First-principles data

With r²SCAN+rVV10, we obtain for Ge(110):H, one H on each top Ge atom, after substituting Br for 8.8 H per nm² (1.36 nm² cell) (remark: a rebuilt layer, which a real surface needn't reach; from a provisional projection) a mean ICOHP per Br-Ge bond, added Br with 1 Ge neighbors of -5.78 eV and a mean Br-Ge bond order (ICOBI) for added Br bonded to 1 Ge of 0.91.